{"formula": "subsurface interstitial O under the Al/Ni-terminated NiAl(110) surface", "case": "the most weakly bound atom of an adsorbed layer of 10.0 O atoms/nm² (7 per cell), with the others left on the surface, most stable site 2.15 to 4.3 Å deep", "xc": "rev-vdW-DF2", "vibrational frequency of O in the fixed host (lowest of three modes) [cm⁻¹]": 400, "vibrational frequency of O in the fixed host (middle of three modes) [cm⁻¹]": 410, "vibrational frequency of O in the fixed host (highest of three modes) [cm⁻¹]": 462}
{"formula": "amorphous phase of Si4O5N2", "case": "one H2O molecule, at one cell's bottleneck, in a ring of 9 Si, 2 N and 7 O atoms, centred 2.12 Å from the nearest atom of the undisturbed glass, closest contact O to Si 2.03 Å, at the transition state", "xc": "r²SCAN+rVV10", "remark": "a learned potential made the glass; for the intact gas, which may also react with the glass; a lower path may be missing; the top is approximate, as no saddle converged", "Bader charge of the molecule [e]": 0.02, "longest bond length in the molecule [Å]": 0.969, "largest displacement of an atom of the glass [Å]": 0.31, "strain energy of the glass [eV]": 1.15}
{"formula": "alpha-aluminium oxide", "sg": "R-3c", "case": "substitutional silicon impurity at the aluminum site (Si_Al), defect charge -1, concentration 1e20 cm⁻³, carrier-phonon scattering not included", "xc": "r²SCAN + T-matrix and Boltzmann transport", "remark": "this method missed its lab check on dopants that give free carriers; the defect's scattering is probably a little low", "mean phonon-defect scattering rate (2 THz) [ns⁻¹]": 1.4, "mean phonon-defect scattering rate (3 THz) [ns⁻¹]": 8.8, "mean phonon-defect scattering rate (4 THz) [ns⁻¹]": 46, "mean phonon-defect scattering rate (6 THz) [ns⁻¹]": 240, "mean phonon-defect scattering rate (8 THz) [ns⁻¹]": 190, "mean phonon-defect scattering rate (12 THz) [ns⁻¹]": 190}
{"formula": "gas-phase dissociative ionization e⁻ + SnMe3(NEt2) → SnMe3 + NEt2⁺ (rearranged) + 2 e⁻", "xc": "ωB97M-V//ωB97X-D3(BJ)", "remark": "not checked against measurements", "thermochemical threshold energy at 0 K [eV]": 7.80}
{"formula": "neutral Au atom interacting with a neutral Pb atom in vacuum", "case": "lowest electronic state found, classical scattering, repulsive part of the potential, vs. center-of-mass energy", "xc": "scalar-relativistic PBE0", "remark": "not checked against measurements", "momentum-transfer cross section (at 100 eV) [Å²]": 6.21, "momentum-transfer cross section (at 300 eV) [Å²]": 4.15, "momentum-transfer cross section (at 1000 eV) [Å²]": 2.45, "momentum-transfer cross section (at 3000 eV) [Å²]": 1.41}
{"formula": "180° domain wall on (100) in polar orthorhombic (Pca21) Zr0.75Hf0.25O2", "case": "with the tetragonal pattern kept and the polar layers in register, cations ordered with one Hf in each 12-atom cell", "xc": "r²SCAN+rVV10", "remark": "not checked against measurements", "theoretical band gap (of a single domain, on the supercell's k-mesh) [eV]": 4.48, "theoretical band gap (with the walls, on the supercell's k-mesh) [eV]": 4.27, "valence band edge relative to a single domain's [eV]": 0.09, "conduction band edge relative to a single domain's [eV]": -0.12}
{"formula": "amorphous Si3N4 with 4.3 NH2 and 4.3 NH per 100 Å² of surface", "case": "reaction N-H* + HfCl4 → N-HfCl3* + HCl at a full inhibitor layer of pivalic acid (bound by tBuCOOH + NH2* → C5H9O2* + NH3; 3.4 per nm²), less one molecule per cell,, in-plane cell area 1.16 nm²", "xc": "ωB97M-V//r²SCAN+rVV10", "remark": "not checked against measurements; its edge-sharing tetrahedra may be unusually reactive; one patch of a glass that a learned potential made; the slab has a lower form", "reaction energy (from the separated reactants to the separated products) [eV]": 0.18}
{"formula": "reaction TiCl3(OAc)⁺(g) → TiCl3⁺(g) + OAc(g)", "xc": "ωB97M-V//ωB97X-D3(BJ)", "remark": "not checked against measurements", "dissociation energy at 0 K [eV]": 2.86}
{"formula": "TaBr + Cl⁺ + 2e⁻ channel in the electron ionization of gas-phase TaClBr", "xc": "CCSD(T)//ωB97X-D3(BJ)", "remark": "not checked against measurements; includes a large, rough spin-orbit shift; a ground state's spin is unsure", "thermochemical threshold energy at 0 K [eV]": 17.95}
{"formula": "the gas-phase dissociation Si(NHtBu) → Si + NHtBu", "xc": "ωB97M-V//ωB97X-D3(BJ)", "remark": "not checked against measurements", "bond dissociation energy at 0 K [eV]": 4.21}
{"formula": "wurtzite Al0.75Sc0.25N with Hf on 18.8% of the cation sites and compensating vacancies on 6.25% of the cation sites", "case": "stress-free, one quasi-random Al24Sc12Hf9N48 cell, single domain", "xc": "r²SCAN+rVV10", "remark": "not checked against measurements", "piezoelectric constant e33 [C/m²]": 4.30, "piezoelectric constant e31 [C/m²]": -0.76, "piezoelectric constant e15 [C/m²]": -0.03, "piezoelectric constant e31,f of a clamped film [C/m²]": -4.44}
{"formula": "a-InZnO (In:Zn = 1:3)", "case": "O atom (neighbours Zn at 1.87 Å (which has 3 O), Zn at 2.00 Å (5 O), Zn at 2.01 Å (4 O), In at 2.26 Å (6 O); 3.16 Å from the defect) at an O vacancy (charge 0; the missing O was bonded to 1 In and 3 Zn; nearest metals Zn at 1.7 Å, Zn at 1.8 Å, In at 2.0 Å, Zn at 2.4 Å and In at 3.3 Å), broadening = 1 eV, energy calibrated to expt. ZnO peak", "xc": "r²SCAN with half a core hole", "remark": "not checked against measurements; a learned potential made the glass", "peak cross-section of the O K-edge absorption (1st of 3 peaks) [Mb]": 1.13, "peak cross-section of the O K-edge absorption (2nd of 3 peaks) [Mb]": 0.84, "peak cross-section of the O K-edge absorption (3rd of 3 peaks) [Mb]": 0.80}
{"formula": "solid Al2(tBu)4(N2H4)(N2H2)", "case": "molecular crystal, space group C2/c, 2 formula units per primitive cell", "xc": "PBE0-D4//rev-vdW-DF2", "remark": "the same calculation in rev-vdW-DF2 missed its lab check on differences between like compounds", "static sublimation energy (no vibrations) [kJ/mol]": 169.3, "sublimation enthalpy at 298 K (estimated as the static energy minus 2RT) [kJ/mol]": 164.4, "D4 dispersion part of the static sublimation energy [kJ/mol]": 132.7}
{"formula": "RhAl (rhodium aluminide)", "sg": "Pm-3m", "case": "B at a vacancy trap on the Rh sublattice, B with 8 Al and 6 Rh neighbors, incl. vacancy formation, μ_B from B2H6 with H2 released, μ_Rh from pure Rh", "xc": "r²SCAN+rVV10 on rescaled r²SCAN geometries", "remark": "not checked against measurements", "solution energy (without zero-point energy) [eV]": 4.60, "solution energy (with zero-point energy from r2SCAN) [eV]": 4.20}
{"formula": "amorphous phase of InGaZnO4 (270 K/ps quench)", "case": "O atom (bonded to 1 In and 3 Ga at 1.86 to 2.62 Å), defect-free, melt-quenched sample 4", "xc": "HSE06 on r²SCAN geometries", "remark": "such values missed their lab check; a learned potential made the glass; the sign means little, as η is near 1", "quadrupole coupling C_Q of ¹⁷O [MHz]": -3.58}
{"formula": "Co2B (dicobalt boride)", "sg": "I4/mcm", "xc": "r²SCAN+rVV10//rev-vdW-DF2", "remark": "not checked against measurements", "formation energy [eV per atom]": -0.22}
{"formula": "polar dissociation of an isolated Mo(C6H6)(CO) molecule to Mo(C6H6)⁻ and CO⁺ by electron impact", "xc": "r²SCAN-D4//ωB97X-D3(BJ)", "remark": "not checked against measurements", "thermochemical threshold energy at 0 K [eV]": 15.67}
{"formula": "Mo(OH) + F channel of gas-phase MoF(OH) dissociation", "xc": "ωB97M-V//ωB97X-D3(BJ)", "remark": "not checked against measurements", "bond dissociation energy at 0 K [eV]": 5.41}
{"formula": "a-InZnO (In:Zn = 1:1)", "case": "O atom (of a hydroxyl; neighbours Zn at 1.96 Å (which has 4 O), Zn at 2.03 Å (5 O), Zn at 2.07 Å (5 O); H at 1.017 Å; 1.02 Å from the defect) at interstitial H (charge +1; as a hydroxyl; nearest metals Zn at 2.2 Å, Zn at 2.4 Å, Zn at 2.5 Å, In at 2.6 Å and In at 2.7 Å)", "xc": "LAK with a full core hole on r²SCAN geometries", "remark": "such values missed their lab check; a learned potential made the glass; includes a lasting rearrangement of the glass", "shift of the onset of the O K-edge absorption (relative to the same atom without the defect) [eV]": 1.92, "shift of the centroid of the O K-edge absorption (relative to the same atom without the defect) [eV]": 0.98}
{"formula": "silver impurity at the CSL Σ7 (21-30)[0001] symmetric tilt boundary in close-packed hexagonal ruthenium", "case": "one segregated atom for every 0.61 nm² of boundary", "xc": "PBEsol", "remark": "only its sign in r2SCAN was checked against measurements; the host has moments that may be an artifact", "Rice-Wang change in the work of separation per solute atom (negative if embrittling) (solute at its most stable site on either fracture surface) [eV]": -1.09}
{"formula": "amorphous phase of Si2N2O", "case": "reaction Si-N + HF → Si-F + H-N of one molecule with one Si-N bond, N bound to 3 Si is displaced from Si with 1 O and 3 N ligands, at a single representative 1.75 Å bond forming Si–N–Si angles of 87° and 134°", "xc": "rev-vdW-DF2 on r²SCAN+rVV10 geometries", "remark": "not checked against measurements; a learned potential made the glass", "energy of the molecule beside the bond before it reacts (relative to the free gas and the empty glass) [eV]": -0.52}
{"formula": "an isolated pair of neutral H and Mn atoms", "case": "lowest electronic state found, head-on collision, by centre-of-mass energy", "xc": "scalar-relativistic PBE0", "remark": "not checked against measurements", "distance of closest approach (at 1000 eV) [Å]": 0.1502, "distance of closest approach (at 3000 eV) [Å]": 0.0733}
{"formula": "bcc Mo(110) / D513 Ni2Al3(11-20) junction", "case": "from bottom to top, interface supercell of 9:2 surface cells, strain no more than 1.9%, close-packed rows 12° off those of the crystal before", "xc": "r2SCAN", "remark": "this method missed its lab check; an idealized interface", "work of adhesion (between the lower Mo and the upper Ni2Al3) [J/m²]": 3.69}
{"formula": "pristine Si(001)(2×1)", "case": "band of the antisymmetric Ge-H stretch of GeH2 bonded to Ge (one mode per cell) at the reacting site after the step Ge2H6(g) → Ge2H5* + H* (at neighbouring atoms of two dimers in one row (bare Si and bare Si)), 2.4 nm² per periodic cell", "xc": "PBEsol", "remark": "the product may have lower forms", "harmonic wavenumber [cm-1]": 2108}